Calculated properties

surface step IrCl(CO)₃* + H* → Ir(CO)₃* + HCl* on the (111) face of iridium / r2SCAN+rVV10//rev-vdW-DF2 (remark: the same calculation in rev-vdW-DF2 missed its lab check) / ETS − EIS, with the reactants adsorbed separately as the initial state: 1.29 eV
surface step MoHO₂I* + H* → MoO₂I* + H₂* on the (110) face of molybdenum / optB88-vdW//rev-vdW-DF2 (remark: the same calculation in rev-vdW-DF2 missed its lab check; only an estimate, as no saddle converged) / ETS − EIS, with the reactants adsorbed separately as the initial state: 1.31 eV
the reaction Si3H8* + Cl* → SiH3SiH2SiH2* + HCl* on Si-terminated C54-TiSi2(111) precovered with 10.3 Cl per nm², 1.36 nm² cell / RPBE//rev-vdW-DF2 (remark: the surface itself rearranges; the layer rearranges into a lower form than its reference; an adsorbed state may be short-lived; it may split as it lands; the layer has a lower arrangement that the search missed; the barrier may be too high, as the path starts above the reactants' lowest state; may include a further rebuilding of the surface) / ETS − EIS, with the reactants adsorbed separately as the initial state: 3.58 eV
surface step CH₃C(O)CHCCHC* + O* → CH₂C(O)CHCCHC* + OH* on the (0001) face of ruthenium / optB88-vdW//rev-vdW-DF2 (remark: the same calculation in rev-vdW-DF2 missed its lab check; the barrier may be too low, as DFT didn't follow the whole path) / ETS − EIS, with the reactants adsorbed separately as the initial state: 1.55 eV
the reaction CH3C(O)CHC(CH2)O* + O* → CH2C(O)CHC(CH2)O* + OH* on Rh(211) / r2SCAN+rVV10//rev-vdW-DF2 (remark: the same calculation in rev-vdW-DF2 missed its lab check; the barrier may be too low, as DFT didn't follow the whole path; the slab's lower magnetic state isn't used) / ETS − EIS, with the reactants adsorbed separately as the initial state: 0.95 eV
the reaction WCp2* + O* → W(Cp)* + cyclo[CH(O)CHCHCHCH]* on W(110) / rev-vdW-DF2 (remark: this method missed its lab check; the saddle is only one stage's, and another may be higher; DFT didn't follow the whole path) / ETS − EIS, with the reactants adsorbed separately as the initial state: 2.30 eV
surface reaction TaF* + H* → Ta* + HF* on the Al-terminated Al₃Ta(110) surface / RPBE//rev-vdW-DF2 (remark: the saddle is only one stage's, and another may be higher; DFT didn't follow the whole path) / ETS − EIS, with the reactants adsorbed separately as the initial state: 2.01 eV
surface reaction Al(CH₃)₃Cl* + Ti(CH₃)Cl₂* ⟶ Ti(CH₃)₂Cl₂* + Al(CH₃)₂Cl* on the Al-terminated Al₃Ti(110) slab / RPBE//rev-vdW-DF2 (remark: the saddle is only one stage's, and another may be higher; DFT didn't follow the whole path) / ETS − EIS, with the reactants adsorbed separately as the initial state: 0.37 eV
the reaction CCHCHO* + O* → CCHCO* + OH* on Co(0001) / r2SCAN+rVV10//rev-vdW-DF2 (remark: the same calculation in rev-vdW-DF2 missed its lab check) / ETS − EIS, with the reactants adsorbed separately as the initial state: 1.20 eV
reaction Ti(CH3CH(CH2)CH3)Cl3* + H* → TiCl3* + CH3CH(CH3)CH3* on Al-terminated γ-TiAl(110) / rev-vdW-DF2 (remark: this method missed its lab check; a much lower path may exist) / ETS − EIS, with the reactants adsorbed separately as the initial state: 1.31 eV
reaction of adsorbed NH with adsorbed O to give adsorbed OH and adsorbed N on Si-terminated IrSi(011) (lattice constants b < a < c) / rev-vdW-DF2 (remark: this method missed its lab check) / ETS − EIS, with the reactants adsorbed separately as the initial state: 0.15 eV